## MgMoCu₂ (P4/mmm)
r2SCAN results
ΔHf: 0.1 eV per atom

## HfTaMo₂ (Fm3̄m)
r2SCAN results
ΔHf: -0.1 eV per atom

## PdPt₃As₈ (R3̄)
PBEsol results
ΔHf: -0.5 eV per atom

## Cs₃F₂Cl (P3̄m1)
MS1 results
ΔHf: -2.5 eV per atom

## Li₂AgSbS₄ (I4̄2m)
optB88-vdW results
ΔHf: -0.7 eV per atom

## LaZr2Ir2 (I4/mmm)
mBEEF results
ΔHf: -0.8 eV per atom

## Ti₃In (Pm3̄m)
PET-OMat-S (machine-learned potential) results
ΔHf: -0.1 eV per atom

## AuAg (Pmmn)
PET-OMAD-S (machine-learned potential) results
ΔHf: 0.0 eV per atom
experimental value: Ag0.5Au0.5 (alloy, Fm-3m): formation enthalpy = -0.95 kcal/mol (solid solution)